Simulation summary

[rev-vdW-DF2] W3MoSe8 in #25, neutral Se vacancy defect (Vac_Se) (site 4 of 4), supercell of 24 atoms: mean outward relaxation of the nearest neighbours around the defect = -0.081 Å, maximum host-atom displacement Δr_max = 0.100 Å